Formula	Space group	Method	Magnetic moment [μB/atom]
K2AgTaS4	Fddd	r2SCAN+rVV10	0.00
fluorite-type rhodium dihydride	-	r²SCAN	0.00
trirutile lithium hexafluorotitanate	-	r2SCAN+rVV10	0.00
sodium indate	R-3m, rhombohedral	HSE06	0.00
potassium sodium oxide KNaO	P4/nmm, tetragonal	r²SCAN	0.00
potassium indium oxide KInO₂	R-3m, rhombohedral	HSE06	0.00
niobium ruthenium antimonide NbRuSb	F-43m, cubic	HSE06+D3	0.00
lithium zinc antimonide	P4/nmm, tetragonal	r²SCAN	0.00
L21 AlPd₂Sc	-	r²SCAN	0.00
YPd₂Al intermetallic	Fm-3m, cubic	r²SCAN	0.00
scandium oxide	R-3c, rhombohedral	r²SCAN	0.00
Cs2LiYI6	Fm-3m	r2SCAN+rVV10	0.00
ZrAs	Fm-3m	r2SCAN+rVV10	0.00
KTlSe2	R-3m	r²SCAN	0.00
rubidium lutetium oxide RbLuO₂	R-3m, rhombohedral	HSE06	0.00
potassium copper tantalum selenide KCu₂TaSe₄	Ama2, orthorhombic	r2SCAN+rVV10	0.00
Ni2ZrAl	Fm-3m	PBEsol	0.00
half-Heusler RhSbTh	-	HSE06+D3	0.00
TiIn intermetallic	P4/mmm, tetragonal	PBE	0.00
titanium nitride bromide	R-3m, rhombohedral	r2SCAN+D4	0.00
potassium indium selenide KInSe₂	R-3m, rhombohedral	r²SCAN	0.00
titanium tin carbide MAX phase	-	r²SCAN	0.00
cesium hexafluorostannate	P-3m1, trigonal	r²SCAN	0.00
inverse perovskite InNSc₃	-	r²SCAN	0.00
zinc beryllium telluride Zn₃BeTe₄	P-43m, cubic	r2SCAN+rVV10	0.00
potassium cadmium arsenide KCdAs	P6₃/mmc, hexagonal	r2SCAN+rVV10	0.00
Li3LaBi2	P-3m1	r²SCAN	0.00